Computed values

Task: estimate the GGA-PBEsol result for tetragonal Ru5CoTa2 (I4/mmm, No. 139) (at p = 6 GPa).
Answer: DOS near EF (about ±0.2 eV) 1.059 states/eV per atom

Task: estimate the HSE result for ScAuPtZn (F-43m).
Answer: elastic constant C44 48.63 GPa and isotropic Poisson ratio (VRH) 0.404

Task: estimate the PET-MAD-S 1.6 (machine-learned potential) result for tetragonal RaLi2GeSe4 (I-42m, No. 121) (+1.6% (001) biaxial strain, out-of-plane dimension fixed) (remark: without LO-TO splitting).
Answer: highest optical phonon frequency at Γ 262 cm^-1

Task: estimate the MACE-MPA-0 (machine-learned potential) result for hexagonal BiIn2 (P6_3/mmc, No. 194).
Answer: mean atomic volume 29.7 A^3/atom